With r2SCAN meta-GGA, we obtain for MoPt(101) surface (space group P4/mmm) (9.0 Å thick film) a γ<sub>surf</sub> of 2.26 J/m².
Calculations on LaRh<sub>2</sub>Si<sub>2</sub>N(100) surface (space group I4/mmm) (6.0 Å thick film) with HSE06 hybrid DFT yield a calculated E<sub>gap</sub> of 0.00 eV.